Task: estimate the DFT-HSE06 result for a neutral In-site vacancy (VIn) (site 1 of 5) in ordered In₀.₆₂₅Ga₀.₁₂₅Al₀.₂₅As (Pm) (32-atom cell, chemical potentials of the pure elements) (remark: doubtful: it includes the strain energy of another functional's geometry).
Answer: formation energy 4.32 eV

Task: estimate the DFT-PBEsol result for a neutral Bi-on-Se antisite (BiSe) (site 1 of 2) in Sc₄BiSe₃ (Pmmm) (32-atom cell, chemical potentials of the pure elements).
Answer: formation energy 2.33 eV

Q: What does SCAN+rVV10 give for a neutral F-site vacancy (VF) in ordered K₁.₅Na₀.₅PO₃F (P3̄m1) (42-atom cell, chemical potentials of the pure elements) (remark: doubtful: it includes the strain energy of another functional's geometry)?
A: The formation energy is 5.55 eV.

Q: What does DFT-r2SCAN give for a neutral Nb-site vacancy (VNb) (site 1 of 2) in Nb₃CN₂ (R32) (48-atom cell, chemical potentials of the pure elements)?
A: The formation energy is 3.45 eV.

Q: What does r2SCAN+SOC give for a neutral Si-on-Ti antisite (SiTi) (site 2 of 4) in Ti₄RuNi₃Si₄ (Pm) (24-atom cell, chemical potentials of the pure elements)?
A: The formation energy is 2.64 eV.

Task: estimate the WC result for a neutral N-on-C antisite (NC) (next to 6 Hf) in ordered Hf₁.₅Ti₀.₅CN (P4/mmm) (32-atom cell, chemical potentials of the pure elements) (remark: doubtful: it includes the strain energy of another functional's geometry).
Answer: formation energy -2.25 eV

Task: estimate the r2SCAN+rVV10 result for a neutral Fe-site vacancy (VFe) in BaLa₂FeS₅ (I4/mcm) (36-atom cell, chemical potentials of the pure elements).
Answer: formation energy 1.00 eV

Task: estimate the DFT-r2SCAN result for a neutral Si-on-Ge antisite (SiGe) (next to 2 C) in ordered Ge₁.₅Si₂.₅C₃ (Cm) (42-atom cell, chemical potentials of the pure elements).
Answer: formation energy -0.54 eV

Task: estimate the PET-OMAD-S (machine-learned potential) result for a neutral Sb-on-As antisite (SbAs) in ordered In₀.₅Ga₀.₅As₀.₅Sb₀.₅ (Pmn2₁) (32-atom cell, chemical potentials of the pure elements).
Answer: formation energy 0.28 eV

Q: What does DFT-PBEsol give for a neutral Ga-site vacancy (VGa) in ordered Sc₀.₇₅Ga₀.₂₅N (C2/m) (32-atom cell, chemical potentials of the pure elements) (remark: doubtful)?
A: The formation energy is 5.59 eV.

Task: estimate the DFT-HSE06 result for a neutral Pt-on-Ru antisite (PtRu) (next to 5 Pt and 7 Ru) in Ru₅Pt₃ (Cmm2) (Ru-rich environment, 32 atoms per supercell) (remark: doubtful: it includes the strain energy of another functional's geometry).
Answer: formation energy -0.45 eV

Task: estimate the DFT-r2SCAN result for a neutral native Cl interstitial (Clᵢ) in CsCu₂Cl₂I (P2₁/m) (24-atom cell, chemical potentials of the pure elements).
Answer: formation energy 0.02 eV